First-principles data

tetragonal Zn5Cu2Pd in I4/mmm was studied in DFT (r2SCAN), where its ΔE_f equals -0.23 eV atom⁻¹.
Within DFT (r2SCAN), cubic AlNi4Sc in F-43m is found to have a ΔE_f of -0.47 eV atom⁻¹.
triclinic C6H15NO2 in P-1 was studied in r²SCAN+rVV10, where its ΔE_f equals -0.39 eV atom⁻¹.
monoclinic GaBa4I2Br in P2/m was studied in r²SCAN+rVV10, where its ΔE_f equals -1.42 eV atom⁻¹.
orthorhombic FeVNb in Imma was studied in DFT (r2SCAN), where its ΔE_f equals -0.06 eV atom⁻¹.
Within DFT (r2SCAN), hexagonal In3Hf4 in P6/mmm is found to have a ΔE_f of -0.22 eV atom⁻¹.
monoclinic UPb3Na2Te6 in C2/m was studied in r²SCAN+rVV10, where its ΔE_f equals -0.79 eV atom⁻¹.
Within r²SCAN+U, rhombohedral SnCrO2 in R-3m is found to have a ΔE_f of -1.76 eV atom⁻¹.